Computed values

HSE06 + spin-orbit coupling gives the junction between Ga0.625In0.375P and Ge (substrate: Ge(110)) a VBO (first layer relative to the second layer) of -0.976 eV, a computed bandgap of the first layer of 1.941 eV and a computed bandgap of the second layer of 0.716 eV. r2SCAN+rVV10 predicts that tetragonal CuGaTe2(110) on cubic AlSb(110) (remark: this method missed its lab check) has a CBO (film relative to the substrate) of -0.39 eV.